First-principles data

ZnGaInO₄ (P2/m), Oᵢ–Al_Ga center, with its cations ordered, in its lowest form at each charge; HSE06 (remark: the supercell may bias an open shell's anisotropy; not checked against measurements); hydrostatic strain-induced shift in formation energy for charge state q = +1 at ΔV/V = -1.5%, with E_F at the valence band maximum 173 meV; hydrostatic strain-induced shift in formation energy for charge state q = +1 at ΔV/V = +1.5%, with E_F at the valence band maximum -170 meV; E_form(ε_biax = -2%) − E_form(ε_biax = 0), (001) plane, q = +1, E_F = E_V -211 meV; E_form(ε_biax = +2%) − E_form(ε_biax = 0), (001) plane, q = +1, E_F = E_V 197 meV; formation energy relative to the unstrained crystal at -1% strain under [100] uniaxial stress, charge +1, Fermi energy at the valence band edge -11 meV; formation energy relative to the unstrained crystal at +1% strain under [100] uniaxial stress, charge +1, Fermi energy at the valence band edge 10 meV